Computed values

## Fe5Ga (Cmmm)
MACE-MPA-0 (machine-learned potential) results
Voigt–Reuss–Hill shear modulus: 76.19 GPa
VRH-averaged elastic modulus E: 199.5 GPa
Poisson's ratio ν_H in the Hill approximation: 0.309
polycrystalline longitudinal elastic wave velocity v_l: 5.891 km s⁻¹
transverse acoustic velocity v_T in polycrystalline form: 3.098 km s⁻¹
Debye temperature Θ_D from the average sound velocity: 448.5 K

## Ag7Ni (C2/m)
EAM (force field) results
Voigt–Reuss–Hill shear modulus: 33.54 GPa
VRH-averaged elastic modulus E: 91.28 GPa
Poisson's ratio ν_H in the Hill approximation: 0.361
polycrystalline longitudinal elastic wave velocity v_l: 3.880 km s⁻¹
transverse acoustic velocity v_T in polycrystalline form: 1.810 km s⁻¹
Debye temperature Θ_D from the average sound velocity: 238.3 K

## Ag2CoAl3 (P4/mmm)
MACE-MPA-0 (machine-learned potential) results
Voigt–Reuss–Hill shear modulus: 36.79 GPa
VRH-averaged elastic modulus E: 99.07 GPa
C11: 168.5 GPa
C12: 77.01 GPa
C13: 90.66 GPa
C33: 122.6 GPa

## HfNi5As (P4/mmm)
SevenNet-0 (machine-learned potential) results
Voigt–Reuss–Hill shear modulus: 48.55 GPa
VRH-averaged elastic modulus E: 133.7 GPa
C11: 218.7 GPa
C12: 161.7 GPa
C13: 161.5 GPa
C33: 223.3 GPa

## C4H7I2NSe2 (Cc)
DFT-r2SCAN results
Voigt–Reuss–Hill shear modulus: 3.73 GPa
VRH-averaged elastic modulus E: 9.60 GPa
Poisson's ratio ν_H in the Hill approximation: 0.287
polycrystalline longitudinal elastic wave velocity v_l: 2.023 km s⁻¹
transverse acoustic velocity v_T in polycrystalline form: 1.106 km s⁻¹

## NaSrCoH6 (F-43m)
DFT-PBEsol results
Voigt–Reuss–Hill shear modulus: 26.36 GPa
VRH-averaged elastic modulus E: 65.41 GPa
C11: 79.39 GPa
C12: 23.40 GPa
C44: 25.32 GPa

## Ti3Fe4In (P4/mmm)
SevenNet-l3i5 (machine-learned potential) results
Voigt–Reuss–Hill shear modulus: 57.87 GPa
VRH-averaged elastic modulus E: 157.8 GPa
C11: 294.8 GPa
C12: 143.9 GPa
C13: 143.2 GPa
C33: 277.3 GPa

## Y4Ag3Zn (P4/mmm)
PET-MAD-S 1.6 (machine-learned potential) results
Voigt–Reuss–Hill shear modulus: 29.42 GPa
VRH-averaged elastic modulus E: 76.76 GPa
C11: 95.87 GPa
C12: 50.94 GPa
C13: 49.94 GPa
C33: 96.22 GPa

## Al3CoNi (P3m1)
PET-OMat-S (machine-learned potential) results
Voigt–Reuss–Hill shear modulus: 78.06 GPa
VRH-averaged elastic modulus E: 196.3 GPa
C11: 232.8 GPa
C12: 93.24 GPa
C13: 73.34 GPa
C33: 269.2 GPa

## Ti2AgAl3 (P63/mmc)
PET-OMat-S (machine-learned potential) results
Voigt–Reuss–Hill shear modulus: 67.33 GPa
VRH-averaged elastic modulus E: 168.4 GPa
C11: 210.9 GPa
C12: 60.36 GPa
C13: 64.30 GPa
C33: 213.0 GPa

## CaEu2Al6Ge6 (P-31m)
PET-OMat-S (machine-learned potential) results
Voigt–Reuss–Hill shear modulus: 30.11 GPa
VRH-averaged elastic modulus E: 76.29 GPa
C11: 102.7 GPa
C12: 30.79 GPa
C13: 38.36 GPa
C33: 74.08 GPa

## Ga2TaNbO8 (Cmmm), at 6 GPa
DFT-r2SCAN results
Voigt–Reuss–Hill shear modulus: 107.7 GPa
VRH-averaged elastic modulus E: 282.4 GPa
Poisson's ratio ν_H in the Hill approximation: 0.312
polycrystalline longitudinal elastic wave velocity v_l: 7.476 km s⁻¹
transverse acoustic velocity v_T in polycrystalline form: 3.910 km s⁻¹